[r²SCAN+rVV10 on rescaled r²SCAN geometries] CTa [No. 225], interstitial Cl (Cl(i)), Cl pushes one C aside and takes its lattice position, HCl/H2 atmosphere at 1 bar of each gas, barring compound formation (remark: not checked against measurements; the small cell strains the interstitial, raising its energy): base-10 logarithm of the solid solubility of chlorine at 100 °C in atoms per matrix atom = -125.9, base-10 logarithm of the solid solubility of chlorine at 400 °C in atoms per matrix atom = -71.8, base-10 logarithm of the solid solubility of chlorine at 800 °C in atoms per matrix atom = -46.6